First-principles data

reaction Ir(EtCp)(cod)* + O* → Ir(cyclo[C(CH2CH2)CHCHCHCH])(cod)* + OH* on Ir(100), cod: 1,5-cyclooctadiene | rev-vdW-DF2 (remark: this method puts whole depositions too far uphill; an adsorbate's ring lies on the surface, and has nearly left its metal) | energy of reaction with all species adsorbed separately -3.39 eV